First-principles data

| Crystal | Case | Method | Remark | Result |
|---|---|---|---|---|
| aqueous oxidation of the Si-Si bond of SiH2(OH)-SiH2CH3 (a cluster model of carbon-doped silicon) by peracetic acid | stepwise oxidation mechanism, 3 additional explicit waters, etchant concentration 1 mol/L | ωB97M-V/SMD//B3LYP-D4 | this method missed its lab check; in ωB97M-V/SMD it lies below a neighboring minimum, so is no barrier from that side | Gibbs energy of the first transition state relative to the separated reactants (Si-O forms and 2 H transfers, 25 °C) 71.1 kJ/mol; Gibbs energy of the second transition state relative to the separated reactants (2 H transfers, 25 °C) 71.0 kJ/mol |
| H2O2-induced Ge–Si bond oxidation in aqueous medium for a cluster mimicking SiGe beneath a native oxide film (Ge(OSiH3)(SiH3)2-SiH3) | stepwise oxidation mechanism, 3 additional explicit waters, etchant concentration 1 mol/L | ωB97M-V/SMD//B3LYP-D4 | this method missed its lab check; in ωB97M-V/SMD it lies below a neighboring minimum, so is no barrier from that side | Gibbs energy of the first transition state relative to the separated reactants (Si-O forms and H transfer, 25 °C) 69.9 kJ/mol |
| cleavage of the Si–C bond in Si(CH2SiH3)2(OH)-CH2SiH3 (model cluster for SiC or SiCO) by aqueous F⁻ | 3 additional explicit water molecules, 1 M etchant, associative mechanism | r2SCAN-D4/SMD//B3LYP-D4 | this method missed its lab check; in ωB97M-V/SMD it lies below a neighboring minimum, so is no barrier from that side | Gibbs energy of the first transition state relative to the separated reactants (Si-F forms, 25 °C) 61.8 kJ/mol |
| Si–Ge oxidation reaction between HO2⁻ and the Si(GeH3)2F–GeH3 molecular cluster model of SiGe in aqueous solution | stepwise oxidation mechanism, 3 additional explicit waters, etchant concentration 1 mol/L | LC-ωPBE-D3(BJ)/SMD//B3LYP-D4 | this method missed its lab check; no saddle was found, so a constrained structure stands in for it | Gibbs energy of the first transition state relative to the separated reactants (Si-O forms, 25 °C) 30.0 kJ/mol |
| the aqueous cleavage of the Si-F bond of SiH3-F by water | 3 further explicit waters, in pure water, associative path | r2SCAN-D4/SMD//B3LYP-D4 | this method missed its lab check; no saddle was found, so a constrained structure stands in for it; in ωB97M-V/SMD it lies below a neighboring minimum, so is no barrier from that side | Gibbs energy of the first transition state relative to the separated reactants (Si-O forms, 25 °C) 19.1 kJ/mol |
| Si–Si bond oxidation by H2O2 in water at a Si(OH)F-Si edge site of the H-capped Si10 cage cluster modeling Si(100) | stepwise oxidation mechanism, 3 additional explicit waters, etchant concentration 1 mol/L | ωB97M-V/SMD//B3LYP-D4 | this method missed its lab check; in ωB97M-V/SMD it lies below a neighboring minimum, so is no barrier from that side | Gibbs energy of the first transition state relative to the separated reactants (Si-O forms and H transfer, 25 °C) 42.4 kJ/mol |
| Si-Br cleavage by HF2⁻(aq) in SiH3-Br | 3 additional explicit water molecules, 1 M etchant, associative mechanism | PBE0-D3(BJ)/SMD//B3LYP-D4 | this method missed its lab check; no saddle was found, so a constrained structure stands in for it; in ωB97M-V/SMD it lies below a neighboring minimum, so is no barrier from that side | Gibbs energy of the first transition state relative to the separated reactants (Si-F forms, 25 °C) 27.2 kJ/mol |
| scission of the Si-N bond of SiF3-NHSiH3 (a Si3N4 model cluster) by HF2⁻ in aqueous solution | 3 additional explicit water molecules, 1 M etchant, associative mechanism | LC-ωPBE-D3(BJ)/SMD//B3LYP-D4 | this method missed its lab check; the vibrations don't confirm a saddle | Gibbs energy of the first transition state relative to the separated reactants (Si-F forms, 25 °C) 27.5 kJ/mol |
| the aqueous cleavage of the Si-O bond of SiF3-OSiH3 (a cluster model of SiO2) by OH⁻ with N(CH3)4⁺ | 3 further explicit waters, etchant at 1 mol/L, its parts already together, associative path | ωB97M-V/C-PCM//B3LYP-D4 | this method missed its lab check; no saddle was found, so a constrained structure stands in for it; in ωB97M-V/SMD it lies below a neighboring minimum, so is no barrier from that side | Gibbs energy of the first transition state relative to the separated reactants (Si-O forms and H transfer, 25 °C) 29.5 kJ/mol |
| Si-C bond breaking by OH⁻ in the water-solvated SiF3-CH3 cluster model of a low-permittivity organosilicate | 4 additional explicit water molecules, 1 M etchant, associative mechanism | LC-ωPBE-D3(BJ)/SMD//B3LYP-D4 | this method missed its lab check; in ωB97M-V/SMD it lies below a neighboring minimum, so is no barrier from that side | Gibbs energy of the first transition state relative to the separated reactants (Si-O forms and H transfer, 25 °C) 36.0 kJ/mol |
| aqueous cleavage of the Si-O bond of Si(CH2SiH3)(OH)2-OSiH3 (a cluster model of a low-k film or a silane's monolayer) by water | associative route in pure H₂O, 3 explicit waters in addition to the reactants | LC-ωPBE-D3(BJ)/SMD//B3LYP-D4 | this method missed its lab check; in ωB97M-V/SMD it lies below a neighboring minimum, so is no barrier from that side | Gibbs energy of the first transition state relative to the separated reactants (Si-O forms and 2 H transfers, 25 °C) 98.3 kJ/mol; Gibbs energy of the second transition state relative to the separated reactants (Si-O breaks and H transfer, 25 °C) 95.3 kJ/mol |
| the aqueous cleavage of the Si-O bond of Si(OH)3-OSiH3 (a cluster model of SiO2) by acid hydrolysis with H3O⁺ | 1 further explicit water, etchant at 1 mol/L, associative path | r2SCAN-D4/SMD//B3LYP-D4 | this method missed its lab check; in ωB97M-V/SMD it lies below a neighboring minimum, so is no barrier from that side; with so few waters the separated reactants lie too high, so the etchant seems too reactive | Gibbs energy of the first transition state relative to the separated reactants (Si-O forms and H transfer, 25 °C) 72.9 kJ/mol; Gibbs energy of the second transition state relative to the separated reactants (Si-O breaks and H transfer, 25 °C) 79.0 kJ/mol |
| splitting of the silicon model compound SiH(SiH3)(OH)-SiH3 at the Si-Si bond by HF in water | 3 additional explicit water molecules, 1 M etchant, associative mechanism | LC-ωPBE-D3(BJ)/SMD//B3LYP-D4 | this method missed its lab check; in ωB97M-V/SMD it lies below a neighboring minimum, so is no barrier from that side | Gibbs energy of the first transition state relative to the separated reactants (Si-F forms and 2 H transfers, 25 °C) 57.0 kJ/mol |
| the aqueous cleavage of the Si-N bond of Si(NH2)F2-NH2 (a cluster model of silicon nitride) by acid hydrolysis with H3O⁺ | 3 further explicit waters, etchant at 1 mol/L, associative path | ωB97M-V/C-PCM//B3LYP-D4 | this method missed its lab check; no saddle was found, so a constrained structure stands in for it; in ωB97M-V/SMD it lies below a neighboring minimum, so is no barrier from that side | Gibbs energy of the first transition state relative to the separated reactants (Si-O forms, 25 °C) 22.2 kJ/mol |
| cleavage of the Si–O bond by aqueous F⁻ in the Si(OSiH3)F2-OSiH3 cluster model of SiO2 | 3 additional explicit water molecules, 1 M etchant, associative mechanism | PBE0-D3(BJ)/SMD//B3LYP-D4 | this method missed its lab check; in ωB97M-V/SMD it lies below a neighboring minimum, so is no barrier from that side | Gibbs energy of the first transition state relative to the separated reactants (Si-F forms, 25 °C) 27.1 kJ/mol |
| the aqueous cleavage of the Ge-O bond of GeH2(GeH3)-OH (a cluster model of germanium) by H2O2 (keeping its O-O bond) | 3 further explicit waters, etchant at 1 mol/L, associative path | PBE0-D3(BJ)/SMD//B3LYP-D4 | this method missed its lab check; in ωB97M-V/SMD it lies below a neighboring minimum, so is no barrier from that side | Gibbs energy of the first transition state relative to the separated reactants (Ge-O forms and 2 H transfers, 25 °C) 88.6 kJ/mol; Gibbs energy of the second transition state relative to the separated reactants (Ge-O breaks and 2 H transfers, 25 °C) 89.0 kJ/mol |
| aqueous oxidation of the Si-H bond of Si(OSiH3)(SiH3)(OH)-H (a cluster model of silicon with oxygen) by H2O2 | stepwise oxidation mechanism, 3 additional explicit waters, etchant concentration 1 mol/L | LC-ωPBE-D3(BJ)/SMD//B3LYP-D4 | this method missed its lab check; in ωB97M-V/SMD it lies below a neighboring minimum, so is no barrier from that side | Gibbs energy of the first transition state relative to the separated reactants (Si-O forms and H transfer, 25 °C) 60.2 kJ/mol |
| corner-site Si–N bond hydrolysis of SiH-NH in the Si4(NH)6 cage (cluster representing silicon nitride, H substituents on the other corners, water as solvent, H3PO4 as promoter) | 3 additional explicit water molecules, 1 M etchant, associative mechanism | ωB97M-V/C-PCM//B3LYP-D4 | this method missed its lab check; no saddle was found, so a constrained structure stands in for it | Gibbs energy of the first transition state relative to the separated reactants (Si-O forms, 25 °C) 25.5 kJ/mol |
| the aqueous cleavage of the Ge-Ge bond of GeF3-GeH3 (a cluster model of germanium) by HF2⁻ | 3 further explicit waters, etchant at 1 mol/L, associative path | ωB97M-V/SMD//B3LYP-D4 | this method missed its lab check; no saddle was found, so a constrained structure stands in for it | Gibbs energy of the first transition state relative to the separated reactants (Ge-F forms, 25 °C) 31.6 kJ/mol |
| the aqueous cleavage of the Ge-H bond of Ge(GeH3)(OH)2-H (a cluster model of germanium) by water | 3 further explicit waters, in pure water, associative path | ωB97M-V/C-PCM//B3LYP-D4 | this method missed its lab check; in ωB97M-V/SMD it lies below a neighboring minimum, so is no barrier from that side | Gibbs energy of the first transition state relative to the separated reactants (Ge-O forms and 2 H transfers, 25 °C) 96.9 kJ/mol |
| HF-assisted hydrolysis of the Si–F bond in Si(OSiH3)3–F (a cluster model of fluorinated SiO2) in aqueous solution | 3 additional explicit water molecules, 1 M etchant, associative mechanism | PBE0-D3(BJ)/SMD//B3LYP-D4 | this method missed its lab check; in ωB97M-V/SMD it lies below a neighboring minimum, so is no barrier from that side | Gibbs energy of the first transition state relative to the separated reactants (Si-O forms and H transfer, 25 °C) 67.3 kJ/mol |
| Ge–O bond cleavage in Ge(OH)3-OGe(OH)3 (a cluster model of GeO2) by HCl in aqueous solution | with 3 extra water molecules treated explicitly, 1 mol L⁻¹ preassembled etchant, via an associative pathway | PBE0-D3(BJ)/SMD//B3LYP-D4 | this method missed its lab check; in ωB97M-V/SMD it lies below a neighboring minimum, so is no barrier from that side | Gibbs energy of the first transition state relative to the separated reactants (Ge-Cl forms, 25 °C) 18.8 kJ/mol; Gibbs energy of the second transition state relative to the separated reactants (H transfer, 25 °C) 12.4 kJ/mol |
| aqueous cleavage of the Si-N bond of Si(NHSiH3)3-NH2 (a cluster model of silicon nitride) by water (helped by NH4⁺) | 3 additional explicit water molecules, 1 M etchant, associative mechanism | PBE0-D3(BJ)/SMD//B3LYP-D4 | this method missed its lab check; the vibrations don't confirm a saddle | Gibbs energy of the first transition state relative to the separated reactants (Si-O forms and H transfer, 25 °C) 57.2 kJ/mol |
| the aqueous cleavage of the Si-O bond of Si(OSiH3)2F-OSiH3 (a cluster model of SiO2) by H2O2 (keeping its O-O bond) | 3 further explicit waters, etchant at 1 mol/L, associative path | PBE0-D3(BJ)/SMD//B3LYP-D4 | this method missed its lab check; in ωB97M-V/SMD it lies below a neighboring minimum, so is no barrier from that side | Gibbs energy of the first transition state relative to the separated reactants (Si-O forms and H transfer, 25 °C) 55.5 kJ/mol |